Simulation summary

1. BaRh2Zn [R3m], (11-20) surface, 8.7 Å film: HISS+SOC density of states within about 0.2 eV of the Fermi energy 0.335 states/eV per atom
2. Ni₄Cu₃Al [I4/mmm, #139]: EAM (force field) (remark: doubtful: it relaxed to a cell whose proportions differ from the given one's by over 8%; without LO-TO splitting) highest phonon wavenumber at q = 0 (without LO–TO splitting) 324 cm⁻¹